{"compound": "LaSrMg4", "space_group": "F-43m", "method": "HSE06", "density of states within about 0.2 eV of the Fermi level [states/eV per atom]": 0.535}
{"compound": "rhombohedral AlFe2Pd2", "space_group": "R-3m", "system": "at the lattice parameters of Fe2Co2Al", "method": "HISS", "density of states within about 0.2 eV of the Fermi level [states/eV per atom]": 0.362, "spin polarisation near the Fermi level [%]": -47.83, "largest spin moment on one atom [μB]": 3.182}
{"compound": "rhombohedral CaCoF6", "space_group": "R-3m", "method": "WC", "density of states within about 0.2 eV of the Fermi level [states/eV per atom]": 0.645, "spin polarisation near the Fermi level [%]": -99.92, "largest spin moment on one atom [μB]": 0.726}
{"compound": "monoclinic CMo2N2Ti", "space_group": "Cm", "method": "rev-vdW-DF2", "density of states within about 0.2 eV of the Fermi level [states/eV per atom]": 0.186}
{"compound": "tetragonal KMnSe2", "space_group": "I-4m2", "method": "vdW-DF-cx", "density of states within about 0.2 eV of the Fermi level [states/eV per atom]": 0.419, "mean Fermi velocity [10⁵ m/s]": 3.322, "spin polarisation near the Fermi level [%]": 100, "largest spin moment on one atom [μB]": 3.763}
{"compound": "orthorhombic As4Mo2TaW", "space_group": "Pmm2", "method": "HSE06", "density of states within about 0.2 eV of the Fermi level [states/eV per atom]": 0.389}
{"compound": "rhombohedral AlIn4N2Sb3", "space_group": "R3m", "system": "at the lattice parameters of In4AlN2As3", "method": "PBEsol", "remark": "doubtful", "density of states within about 0.2 eV of the Fermi level [states/eV per atom]": 0.259}
{"compound": "orthorhombic ordered Mo0.4W0.6C", "space_group": "Amm2", "system": "at the lattice parameters of Ta2W3C5", "method": "HSEsol+SOC", "density of states within about 0.2 eV of the Fermi level [states/eV per atom]": 0.129}
{"compound": "Hf2ZrVN4", "space_group": "P4mm", "method": "v2-sregTM", "remark": "not the ground state", "density of states within about 0.2 eV of the Fermi level [states/eV per atom]": 0.400, "spin polarisation near the Fermi level [%]": 29.44}
{"compound": "CoMoN2", "space_group": "P63mc", "method": "PBEsol+SOC", "density of states within about 0.2 eV of the Fermi level [states/eV per atom]": 0.638, "largest spin moment on one atom [μB]": 0.739, "largest orbital moment on one atom, in size [μB]": 0.045}
{"compound": "Ba2CuO2F2", "space_group": "I4/mmm", "method": "optB88-vdW", "density of states within about 0.2 eV of the Fermi level [states/eV per atom]": 0.107}
{"compound": "Hf2CoCu", "space_group": "Fm-3m", "method": "HSE06", "density of states within about 0.2 eV of the Fermi level [states/eV per atom]": 0.550, "mean Fermi velocity [10⁵ m/s]": 3.246}
{"compound": "cubic AuCdGaLa", "space_group": "F-43m", "method": "LDA", "density of states within about 0.2 eV of the Fermi level [states/eV per atom]": 0.383}
{"compound": "tetragonal BCIn2Ni4Rh2", "space_group": "I4/mmm", "method": "optB88-vdW", "density of states within about 0.2 eV of the Fermi level [states/eV per atom]": 0.701}
{"compound": "In2PSb", "space_group": "R3m", "system": "at 1.5 GPa", "method": "r²SCAN+SOC", "density of states within about 0.2 eV of the Fermi level [states/eV per atom]": 0.021}
{"compound": "In3GaAs2Sb2", "space_group": "C2/m", "method": "PBEsol", "density of states within about 0.2 eV of the Fermi level [states/eV per atom]": 0.471, "shear modulus (Hill average) [GPa]": 22.15, "Young's modulus (Hill average) [GPa]": 59.52, "Poisson's ratio (Hill average)": 0.344, "longitudinal speed of sound in a polycrystal [km/s]": 3.640, "transverse speed of sound in a polycrystal [km/s]": 1.776}